First-principles data

| compound | symmetry | expt. | functional | result |
|---|---|---|---|---|
| lithium aluminum nitride | I-42d, No. 122 | Li3AlN2 (cubic, Ia-3): density = 2.33 g/cm³ (experimental) | r²SCAN+rVV10 | density 2.40 g/cm^3; E_compound − E_competing phases 48 meV per atom; cohesive energy E_c 4.01 eV/atom |
| RhPdH2 | R-3m | - | r2SCAN | magnetic moment per atom 0.11 μB per atom |